First-principles data

DFT (r2SCAN) gives InMg3 [P6_3/mmc, hexagonal] an average on-site harmonic force constant for magnesium of 50 N/m and an average on-site harmonic force constant for indium of 53 N/m. r2SCAN+rVV10 predicts that Ca2AsI [R-3m, rhombohedral] has an average on-site harmonic force constant for calcium of 72 N/m, an average on-site harmonic force constant for arsenic of 105 N/m and an average on-site harmonic force constant for iodine of 36 N/m. r2SCAN+rVV10 predicts that SnBaS2 [P2_1/c, monoclinic] has an average on-site harmonic force constant for barium of 70 N/m, an average on-site harmonic force constant for tin of 112 N/m and an average on-site harmonic force constant for sulfur of 86 N/m. r2SCAN+rVV10 gives UBa2K3S6 [C2/m, monoclinic] an average on-site harmonic force constant for potassium of 34 N/m, an average on-site harmonic force constant for barium of 85 N/m, an average on-site harmonic force constant for uranium of 256 N/m and an average on-site harmonic force constant for sulfur of 81 N/m. r2SCAN+rVV10 predicts that InYBa2Se5 [Cmc2_1, orthorhombic] has an average on-site harmonic force constant for barium of 68 N/m, an average on-site harmonic force constant for yttrium of 117 N/m, an average on-site harmonic force constant for indium of 138 N/m and an average on-site harmonic force constant for selenium of 89 N/m. DFT (r2SCAN) gives L12 InZr3 an average on-site harmonic force constant for zirconium of 112 N/m and an average on-site harmonic force constant for indium of 118 N/m. r2SCAN+rVV10 predicts that GeP [R3m, rhombohedral] has an average on-site harmonic force constant for germanium of 215 N/m and an average on-site harmonic force constant for phosphorus of 178 N/m. r2SCAN+rVV10 gives Pb2RbBr5 [I4/mcm, tetragonal] an average on-site harmonic force constant for rubidium of 24 N/m, an average on-site harmonic force constant for lead of 53 N/m and an average on-site harmonic force constant for bromine of 43 N/m. DFT (r2SCAN) gives La2Te4O11 [C2/c, monoclinic] an average on-site harmonic force constant for lanthanum of 185 N/m, an average on-site harmonic force constant for tellurium of 473 N/m and an average on-site harmonic force constant for oxygen of 192 N/m. DFT (r2SCAN) predicts that YPdGa2 [Cmcm] has an average on-site harmonic force constant for yttrium of 107 N/m, an average on-site harmonic force constant for palladium of 103 N/m and an average on-site harmonic force constant for gallium of 103 N/m. DFT (r2SCAN) predicts that AuBaO2 [C2/m, monoclinic] has an average on-site harmonic force constant for barium of 85 N/m, an average on-site harmonic force constant for gold of 295 N/m and an average on-site harmonic force constant for oxygen of 155 N/m. r2SCAN+rVV10 gives Sr5N2Se2 [C2/m] an average on-site harmonic force constant for strontium of 90 N/m, an average on-site harmonic force constant for nitrogen of 85 N/m and an average on-site harmonic force constant for selenium of 80 N/m. DFT (r2SCAN) gives D03 CoFe3 an average on-site harmonic force constant for iron of 194 N/m and an average on-site harmonic force constant for cobalt of 188 N/m. r2SCAN+rVV10 predicts that Sn2MnTe4 [C2/m, monoclinic] has an average on-site harmonic force constant for manganese of 67 N/m, an average on-site harmonic force constant for tin of 67 N/m and an average on-site harmonic force constant for tellurium of 67 N/m. DFT (r2SCAN) predicts that Nd(HCO2)3 [R3m] has an average on-site harmonic force constant for neodymium of 209 N/m, an average on-site harmonic force constant for hydrogen of 224 N/m, an average on-site harmonic force constant for carbon of 933 N/m and an average on-site harmonic force constant for oxygen of 422 N/m. r2SCAN+rVV10 predicts that CsCl-type USb has an average on-site harmonic force constant for uranium of 100 N/m and an average on-site harmonic force constant for antimony of 98 N/m. DFT (r2SCAN) gives NbO2 [P21/c] an average on-site harmonic force constant for niobium of 355 N/m and an average on-site harmonic force constant for oxygen of 198 N/m. DFT (r2SCAN) gives K3ReO2C4N4 [P-1, triclinic] an average on-site harmonic force constant for potassium of 33 N/m, an average on-site harmonic force constant for rhenium of 623 N/m, an average on-site harmonic force constant for carbon of 712 N/m, an average on-site harmonic force constant for oxygen of 245 N/m and an average on-site harmonic force constant for nitrogen of 616 N/m. DFT (r2SCAN) predicts that ordered Ge0.5Si0.5 [P-3m1, trigonal] has an average on-site harmonic force constant for germanium of 203 N/m and an average on-site harmonic force constant for silicon of 202 N/m. r2SCAN+U gives VNaCs2F6 [C2/m, monoclinic] an average on-site harmonic force constant for cesium of 39 N/m, an average on-site harmonic force constant for sodium of 64 N/m, an average on-site harmonic force constant for vanadium of 409 N/m and an average on-site harmonic force constant for fluorine of 89 N/m. DFT (r2SCAN) gives AuMgF5 [P-1, triclinic] an average on-site harmonic force constant for magnesium of 183 N/m, an average on-site harmonic force constant for gold of 579 N/m and an average on-site harmonic force constant for fluorine of 153 N/m.